DFT results

Task: estimate the PBEsol ΔSCF on r2SCAN+rVV10 geometries result for a Hf atom (bonded to 4 N, and to 2 O of the surface) of intact adsorbed Hf(NMe2)4 on bare, unpassivated (-111) surface of the monoclinic polymorph of HfO2 (coverage 0.76 per nm²) (remark: its lab check passed, but had no case like this; less sure for a transition metal in a compound).
Answer: ΔBE(Hf 4f7/2) vs. the substrate peak -0.95 eV

Q: What does HSE06 ΔSCF on r2SCAN+rVV10 geometries give for a Hf atom (bonded to 4 F, and to 2 O of the surface) of intact adsorbed HfF4 on amorphous SiO2 with 4.1 OH groups/nm² (coverage 0.69 per nm²) (remark: not checked against measurements; one small patch, and a learned potential made the glass; the surface is metastable, as it has a lower form; less sure for a transition metal in a compound)?
A: The Hf 4f7/2 BE shift from Hf with 4 bonded F neighbors in HfF4 vapor is -1.96 eV.